First-principles data

crystal	case	functional	remark	intensity-weighted average harmonic wavenumber [1/cm]
α-cristobalite SiO2(101) surface with 4.9 single silanol groups per nm²	band of the bend of CH bonded to two C and Ir (mixed with the C-C stretch of CH2 bonded to two C; the 5th highest in wavenumber of 8 such; 2 modes per cell) at the reacting site after the step O-H* + Ir(EtCp)(cod) → O-Ir(cod)* + EtCpH (cod = 1,5-cyclooctadiene), 1.6 nm² surface cell	DFT-PBEsol	such values missed their lab check in r2SCAN+rVV10; another conformer than in r2SCAN+rVV10; the product may have lower forms	962